compound & symmetry & case & functional & remark & result \\
\hline
baddeleyite-type hafnia & - & Hf-site Co, charge 0, spin 5/2, about C1 symmetry, nucleus: O with 2 Hf at 2.01 to 2.02 Å and 1 Co at 2.06 Å, 2.06 Å from the atom with the most spin & DD-PBE0 on HSE06 geometries & a lower, rearranged state exists & isotropic ¹⁷O hyperfine constant A_iso -10.7 MHz; oxygen-17 anisotropic hyperfine constant b, defined by A∥ = a + 2b -4.37 MHz; eQV_zz/h at the ¹⁷O nucleus -1.68 MHz; Voronoi spin population of the atom 0.129 electrons \\
a-InGaZnO (In:Ga:Zn = 1:3:6) & - & In atom (bonded to 5 O; 3.35 Å from the defect) at an O vacancy holding one H (charge -1; as H on metal; the missing O was bonded to 1 In, 1 Ga and 1 Zn; nearest metals Ga at 2.1 Å, Zn at 2.3 Å, Zn at 3.1 Å, In at 3.4 Å and Zn at 3.5 Å) & LAK on r²SCAN geometries & such values missed their lab check, which had only other elements; a learned potential made the glass; it may ionize in a larger cell; metals trap two of the electrons, and in HSE06 such forms are almost never as stable as charge +1 & ¹¹⁵In nuclear quadrupole coupling constant (C_Q) 257 MHz \\
a-InGaZnO (In:Ga:Zn = 10:1:1) & - & O atom (neighbours Zn at 1.95 Å (which has 4 O), In at 2.13 Å (4 O), In at 2.17 Å (5 O), In at 2.29 Å (5 O); 2.46 Å from the defect) at an O vacancy holding one H (charge +1; as H on metal; the missing O was bonded to 3 In; nearest metals In at 1.8 Å, In at 2.2 Å, In at 2.3 Å, In at 3.2 Å and In at 3.6 Å) & LAK on r²SCAN geometries & such values missed their lab check; a learned potential made the glass & nuclear quadrupole coupling constant C_Q of ¹⁷O 1.91 MHz; asymmetry parameter η of the electric field gradient tensor 0.08 \\
previously adsorbate-free (10-10) face of AlN loaded with 1.1 HBr per square nanometer & - & 0.93 nm² surface cell & r²SCAN+rVV10 & from a provisional projection & ⟨ICOHP⟩ of Br–Al bonds, added Br bound to 1 Al -6.61 eV; mean Br-Al bond order (ICOBI) for added Br bonded to 1 Al 0.85 \\
beta-Si3N4 & P63/m & B on Si's site next to C on Si's site, charge 0, spin 1/2, about C1 symmetry, nucleus: Si with 4 N at 1.72 to 1.73 Å, 1.72 Å from the atom with the most spin, the lower in isotropic coupling's size of 2 such & r²SCAN on HSE06 geometries & the isotropic part lacks core polarization & ²⁹Si Fermi contact term 30.9 MHz; b(²⁹Si) (A∥ = a + 2b) 0.68 MHz \\
WSSe/WSSe bilayer (AbA BcB, bottom layer S-W-Se, top layer Se-W-S, both read upward) & - & stacking written from the bottom layer up, anion sites capitalized, field-effect doping with two symmetric gates, 300 K electronic temperature, no relaxation upon doping & LDA & not checked against measurements; rough if the carriers fill a light pocket & Fermi level relative to the valence band maximum at a hole density of 3×10¹³ cm⁻² -48 meV; Fermi level relative to the valence band maximum at a hole density of 1×10¹³ cm⁻² 2 meV; Fermi level relative to the valence band maximum at a hole density of 0.3×10¹³ cm⁻² 40 meV; EF − E_CBM at an electron doping of 0.3×10¹³ cm⁻² -69 meV; EF − E_CBM at an electron doping of 1×10¹³ cm⁻² -36 meV; EF − E_CBM at an electron doping of 3×10¹³ cm⁻² 0 meV \\
monoclinic ZrO2(-111) hydroxylated to 4.5 bridged OH groups/nm² & - & N atom (bonded to 2 C and Si, and to Zr of the surface; one of 2 alike) of intact adsorbed SiMe2(NMe2)2, coverage 0.75 × 10¹⁴ cm⁻² & r²SCAN+rVV10 & a bond of the surface opens & length of the N–C bond 1.48 Å; length of the N–Si bond 1.80 Å; bond length between adsorbate N and surface Zr 2.65 Å; vertical offset Δz from the highest non-H atom of the pre-adsorption surface 1.1 Å \\
SrTiO3 (perovskite, 8 f.u. cell, 4 Ca in place of Sr) & - & one quasi-random cell, (001) film clamped to the lattice of SrMoO3, space group Pm, pseudocubic axes a ≤ b & LDA & not checked against measurements; the perovskite cell's tilts and polarity may come from its cation order; for one orientation of the dopants & ⟨B–X–B⟩ angle (B = octahedral cation, X = bridging anion) 159.1 degrees \\